First-principles data

According to HSE06, a (0001)-oriented surface of ScTi3In3 [No. 176] (7.0 Å slab) has an E_vac − EF of 4.28 eV.
At the HSE06 level, a (001)-oriented surface of Pd5S2 [No. 15] (13.4 Å slab) shows an E_vac − EF of 5.18 eV.
According to PET-OMAD-S (machine-learned potential), VPt4 [No. 87] has an elastic constant C44 of 130.2 GPa, a polycrystalline Poisson's ratio ν (Hill average) of 0.339, a polycrystalline longitudinal elastic wave velocity vl of 4.628 km/s, a polycrystalline transverse sound velocity of 2.282 km/s and an elastic Debye temperature θD of 312.9 K.
According to HSE06, a 2D slab of CoC4N2H4Cl2 [No. 65] (number of layers: 2) has a conduction band minimum below the vacuum level of 3.70 eV.
At the PBEsol level, TaV7Cr2Mn2 [No. 107] shows a mean atomic volume of 12.6 Å³ per atom.
According to PBEsol, a neutral Cu vacancy in Sc4Pt2AgCu [R-3m] (32-atom cell) has an electronic DOS in a window of about ±0.4 eV centered on the Fermi energy of 0.735 states/eV per atom.
According to HSEsol, a (110)-oriented surface of CaLa4Y [No. 123] (10.4 Å slab) (remark: doubtful: it includes the strain energy of another functional's geometry) has a surface energy of 0.78 J/m2.
At the HISS level, a neutral oxygen vacancy (V_O) (next to 1 Bi, 1 In and 1 Ru) in RuIn2BiO8 [No. 65] (periodic cell with 24 atoms) (remark: doubtful: the cells may be in different spin or electronic states, so their differences needn't come from the stated change) shows a net spin magnetic moment per cell of 4.667 μ_B and a maximum site-projected spin moment of 1.852 μ_B.
At the HISS level, a (100)-oriented surface of NbRh5 [No. 65] (5.7 Å slab) shows a computed band-gap energy of 0.00 eV.
According to r2SCAN, a neutral arsenic vacancy (V_As) in CaGa2As2O7 [No. 155] (vs. pure elements, 36 atoms/cell) has a defect formation enthalpy ΔHf of 7.92 eV.
According to r2SCAN+rVV10, Ir substituting for Ga in zinc-blende GaN [F-43m] (1 in 16) has a substitution energy of 5.94 eV.
According to PBEsol, gold replacing copper (Au_Cu) in MgAgCu [No. 129] (on 1 of 8 sublattice sites) has an average nearest-neighbor distance at the 9-coordinate dopant site of 2.705 angstrom and a relative change in volume per atom of 1.058 %.
According to r2SCAN, rubidium replacing barium (Rb_Ba) in BaPt3Cu2 [No. 191] (on 1 of 6 sublattice sites) (remark: doubtful) has a substitution energy of 2.66 eV.
According to PBEsol, InAlSe2 [Cc] has a minimum distance between any two atoms of 2.377 angstrom.
According to AM05, the (110) surface of CaZnP [C2/m] (3.7 Å film) has a computed lowest direct bandgap of 0.785 eV.
At the PBEsol level, a (100)-oriented surface of Ru3PtNi2 [No. 51] (7.4 Å slab) shows an E_vac − EF of 5.20 eV.
According to PBEsol, manganese replacing cobalt (Mn_Co) (site 2 of 3) in Ti3IrCo2 [No. 164] (on 1 of 12 sublattice sites) has a substitution energy of -0.23 eV.
At the PBEsol+D3(BJ) level, a (110)-oriented surface of SrCaGe [No. 216] (10.4 Å slab) shows a VBM depth below vacuum of 2.33 eV.
At the PBEsol level, selenium replacing sulfur (Se_S) in LaSF [No. 62] (with 25% selenium) shows an a-axis length of 6.875 angstrom, a cell parameter along the b axis of 4.186 angstrom, a lattice parameter c of 9.331 angstrom, an average nearest-neighbor distance at the 11-coordinate dopant site of 3.293 angstrom and a relative change in volume per atom of 2.325 %.
At the WC level, a neutral oxygen vacancy (V_O) (site 1 of 4) in TiSi3O8 [No. 143] (vs. pure elements, 36 atoms/cell) (remark: doubtful: it includes the strain energy of another functional's geometry) shows a defect formation enthalpy ΔHf of 5.28 eV.
According to HSE06, SrPb2O2Cl2 [No. 12] has a computed lowest direct bandgap of 3.487 eV.
According to r2SCAN+rVV10, a (100)-oriented surface of Ca2PtO4 [No. 55] (8.6 Å slab) has a computed band-gap energy of 0.50 eV.
At the r2SCAN level, a neutral antimony vacancy (V_Sb) in a sheet of MgSb2F8 (periodic cell with 33 atoms) shows a VBM depth below vacuum of 7.69 eV.
At the SevenNet-l3i5+D3(BJ) (machine-learned potential) level, Sr2Ca2SbBiO [No. 107] shows a min. optical phonon freq. at Γ (imag. as negative) of 54.68 cm^-1.